Calculated properties

* NaSc5Ti2VN9 (P3m1): r²SCAN+Gutzwiller ratio of the Gutzwiller effective mass to the band mass 1.14, RMS local magnetic moment along one axis on the most magnetic site (Gutzwiller approximation) 1.66 μB
* ZrTi3CrMn3Fe4 (R3m), u: 5.6, bands: pbesol: PBEsol+Gutzwiller with U = 5.6 eV ratio of the Gutzwiller effective mass to the band mass 1.23, Gutzwiller linear specific-heat coefficient γ per f.u. 61.3 mJ/(mol K²), RMS local magnetic moment along one axis on the most magnetic site (Gutzwiller approximation) 1.89 μB
* Co6RhPt (Fm-3m): r²SCAN+Gutzwiller ratio of the Gutzwiller effective mass to the band mass 1.30, Gutzwiller linear specific-heat coefficient γ per f.u. 53.5 mJ/(mol K²), RMS local magnetic moment along one axis on the most magnetic site (Gutzwiller approximation) 1.47 μB
* Al2Ti6N (I4/mmm), bands: pbesol: PBEsol+Gutzwiller ratio of the Gutzwiller effective mass to the band mass 1.10, Gutzwiller linear specific-heat coefficient γ per f.u. 27.1 mJ/(mol K²), RMS local magnetic moment along one axis on the most magnetic site (Gutzwiller approximation) 1.58 μB
* Fe4W3Ti (Im-3m): r²SCAN+Gutzwiller ratio of the Gutzwiller effective mass to the band mass 1.19
* CrTiGe (P-62m): PBEsol+Gutzwiller ratio of the Gutzwiller effective mass to the band mass 1.16, Gutzwiller linear specific-heat coefficient γ per f.u. 18.5 mJ/(mol K²), RMS local magnetic moment along one axis on the most magnetic site (Gutzwiller approximation) 1.90 μB
* CoLuC (P42/mmc), bands: pbesol: PBEsol+Gutzwiller ratio of the Gutzwiller effective mass to the band mass 1.28, Gutzwiller linear specific-heat coefficient γ per f.u. 7.7 mJ/(mol K²), RMS local magnetic moment along one axis on the most magnetic site (Gutzwiller approximation) 1.45 μB
* Ti4Sr3Si16N28 (P-43m): r²SCAN+Gutzwiller ratio of the Gutzwiller effective mass to the band mass 1.10, Gutzwiller linear specific-heat coefficient γ per f.u. 69.1 mJ/(mol K²), RMS local magnetic moment along one axis on the most magnetic site (Gutzwiller approximation) 1.29 μB